Calculated properties

| Crystal | Space group | Case | Method | Remark | Result |
|---|---|---|---|---|---|
| AgAl | Cmcm | - | DFT-LDA | doubtful | Fermi-surface average of v<sub>F</sub> 10.74 10⁵ m/s |
| BaMg5P4 | P-3m1 | +2.25% uniaxial strain along [1-100], other dimensions held | DD-r2SCANH | - | computed direct band gap 2.490 eV |
| SrYScTe4 | P2/m | - | WC | doubtful: it includes the strain energy of another functional's geometry | energy relative to the composition-weighted average of SrY<sub>2</sub>Te<sub>4</sub> and SrSc<sub>2</sub>Te<sub>4</sub> in their P2/m forms 6.666 meV/atom |
| PbSn5Se6 | C2/m | - | SevenNet-l3i5 (machine-learned potential) | - | lowest optical phonon frequency at Γ (imaginary shown as negative) -44.35 cm^-1 |
| InPS<sub>2</sub>Se<sub>2</sub> | P1 | - | r2SCAN+SOC | - | effective mass of electrons 1.04 m_e |
| ordered In<sub>0.75</sub>Al<sub>0.25</sub>P<sub>0.75</sub>As<sub>0.25</sub> | Amm2 | -1.2% equibiaxial strain in (010) | r²SCAN | - | static dielectric constant κ 11.9 |
| ordered Cs<sub>0.5</sub>K<sub>1.5</sub>ZnSe<sub>2</sub> | Cm | - | DFT-LDA | - | heat of formation -1.05 eV/atom |
| Ga<sub>2</sub>Co<sub>2</sub>ZrLa | P-3m1 | - | r²SCAN | - | cell volume per atom 18.6 Å^3/atom |